DFT-PBEsol gives LaTaAsO [P4/nmm] a formation energy per atom of -1.9 eV per atom. DFT-r2SCAN predicts that Na2Ge2O5 [C2/m] has a calculated band gap of 2.8 eV. PET-OMat-S (machine-learned potential) predicts that CaO2 [C2/c] ((001) plane strained biaxially by -3%) has a directionally averaged lattice thermal conductivity κL at 300 K of 11.47 W m-1 K-1 and an isotopically pure lattice thermal conductivity κ_pure at 300 K, averaged over x, y and z of 11.62 W m-1 K-1. DFT-PBEsol gives BaMg2O3 [Immm] (under biaxial strain of -2.25% in the (010) plane, other dimensions fixed) a calculated band gap of 3.1 eV. DFT (LDA) predicts that HfNb3C4 [Pm-3m] has a B0 of 317 GPa. DFT-HSE06 gives Cd4ZnGa [P4/mmm] a wavenumber of the lowest-lying optical phonon at the Brillouin zone centre (negative if imaginary) of 17.60 1/cm. DFT-HSE06 predicts that Cu2Pt3 [P-3m1] (remark: doubtful: it includes the strain energy of another functional's geometry) has a formation energy per atom of 0.1 eV per atom. PET-OMAD-S (machine-learned potential) predicts that LiN3 [R-3m] has a formation energy per atom of -0.3 eV per atom. Experimentally, LiN3 (C2/m) has a formation enthalpy of 2.6 kcal/mol, or 0.0282 eV/atom (298 K). r²SCAN+D3(BJ) predicts that Ga2GeSe [I-42d] has a highest Γ-point phonon frequency of the simulation cell of 301.0 1/cm. DFT-r2SCAN gives Ca2FeCo3Si2P2 [C2] a V/N of 14 Å3/atom. DFT (LDA) predicts that Ga3AlBSb5 [Imm2] has a V/N of 26 Å3/atom. DD-RSH-CAM predicts that Au2AlGaS4 [I-4] (constrained to the Ag2AlGaS4 lattice) has a calculated band gap of 1.8 eV.